Compound & Symmetry & Case & Method & Remark & Result \\
\hline
α-Al2O3 & R-3c, rhombohedral & calcium incorporated on the aluminum sublattice paired with lanthanum incorporated on the aluminum sublattice (Ca_Al–La_Al), charge 0, spin 1/2, about C1 symmetry, nucleus: Al with 6 O at 1.80 to 1.99 Å, 1.96 Å from the atom with the most spin & PBEsol on HSE06 geometries & - & aluminum-27 nuclear quadrupole coupling eQV_zz/h 4.00 MHz; ∫(ρ↑ − ρ↓) dV over the atom's Voronoi cell -0.005 electrons \\
wurtzite AlN & P6_3mc, hexagonal & beryllium incorporated on the aluminum sublattice paired with titanium incorporated on the aluminum sublattice (Be_Al–Ti_Al), charge +1, spin 1/2, about Cs symmetry, nucleus: Al with 4 N at 1.87 to 1.89 Å, 1.89 Å from the atom with the most spin & PBEsol on HSE06 geometries & - & aluminum-27 nuclear quadrupole coupling eQV_zz/h 4.16 MHz; ∫(ρ↑ − ρ↓) dV over the atom's Voronoi cell 0.001 electrons \\
HfZrO4 & Pc & Al on Hf's site next to F on O's site, polar orthorhombic phase, Hf and Zr in alternate (001) planes, charge +1, spin 1/2, on the O site with 2 Hf and 1 Zr at a mean 2.11 Å, about C1 symmetry, nucleus: Al with 5 O at 1.84 to 1.96 Å, part of the defect, 1.96 Å from the atom with the most spin & DD-PBE0 on HSE06 geometries & a lower, rearranged state exists; the sign means little, as η is near 1 & aluminum-27 nuclear quadrupole coupling eQV_zz/h 3.95 MHz \\